First-principles data

compound & space group & case & method & remark & result \\
\hline
rhombohedral intermetallic Ca$_2$ReRh$_3$ & No. 166 & - & RPA@r2SCAN & doubtful: it includes the strain energy of another functional's geometry & formation energy per atom -0.22 eV atom⁻¹ \\
orthorhombic intermetallic MoNiAg$_2$Al$_6$ & No. 38 & at 6 GPa & BEEF-vdW & - & DOS within ~0.2 eV of E$_F$ 0.315 states/eV per atom \\
monoclinic In$_3$Ga$_3$AsN$_5$ & No. 6 & - & r2SCAN+D3(BJ) & - & hole conductivity effective mass (directional harmonic mean) 0.231 m_e \\
orthorhombic NiFe$_3$O$_6$ (nickel iron oxide) & No. 65 & -1.5% uniaxial strain along [001] & DFT-r2SCAN & - & lattice parameter a 7.283 angstrom; cell parameter along the b axis 9.659 angstrom; unit cell dimension c 2.898 angstrom; D$_{calc}$ 5.250 g cm⁻³; average nearest-neighbor distance 1.859 angstrom; shortest Fe nearest-neighbour distance 1.782 angstrom \\
monoclinic NS$_3$F & No. 7 & - & GLLB-SC & doubtful & electron band mass 1.62 m_e \\
tetragonal Na$_2$MnSnTe$_4$ (sodium manganese tin telluride) & No. 81 & - & DFT-HSE06 & - & reflectance R at λ = 589 nm 26.79 %; real refractive index (589 nm) 2.979; k (589 nm) 0.666; real refractive index (193 nm) 1.827; k (193 nm) 1.988 \\
trigonal Ti$_2$VS$_4$Te$_2$ & No. 156 & on the lattice of W2VS4Te2 & PBEsol+DMFT & - & largest paramagnetic-state d-shell local moment at long times 0.850 μ_B; highest instantaneous on-site magnetic moment of the d electrons 2.066 μ_B; quasiparticle mass enhancement 1/Z 1.614 \\
trigonal TiW$_2$O$_8$ (titanium tungsten oxide) & No. 164 & on the lattice of ZrW2O8 & r2SCAN+rVV10 & - & electron band mass 0.99 m_e \\
Cu2SnTe3 & Cmc21 & - & DFT-r2SCAN & - & average volume per atom 28.7 Å3/atom \\
Cs2Li2NiPdSe4 & Pmm2 & - & DFT-HSE06 & - & average volume per atom 30.2 Å3/atom \\
monoclinic MnPdSeS$_3$ & No. 8 & - & DFT-HSE06 & - & largest local spin magnetic moment μ$_{spin}$ 3.546 μ_B \\
SrPt2SiGe & I4mm & - & DFT-HSE06 & - & formation energy per atom -0.87 eV atom⁻¹ \\
rhombohedral Ba$_3$NiO$_4$ (barium nickel oxide) & No. 167 & +2% uniaxial strain along [0001] & DFT-r2SCAN & - & average volume per atom 18.6 Å3/atom \\
tetragonal intermetallic Co$_3$AgAl$_4$ & No. 123 & - & DFT-r2SCAN & - & average volume per atom 12.5 Å3/atom \\
tetragonal BaLaMn$_2$S$_5$ (barium lanthanum manganese sulfide) & No. 123 & -1.5% biaxial strain in the (001) plane & DFT-PBEsol & doubtful & strain energy 5.285 meV/atom \\
rhombohedral ordered Na$_{0.5}$Li$_{0.5}$PbCl$_3$ & No. 146 & - & MACE-MPA-0 (machine-learned potential) & - & Hill-averaged shear modulus G$_H$ 7.43 GPa; E$_{Hill}$ 19.54 GPa; single-crystal elastic constant C11 28.51 GPa; single-crystal elastic constant C12 16.16 GPa; single-crystal elastic constant C13 12.04 GPa; single-crystal elastic constant C33 23.36 GPa \\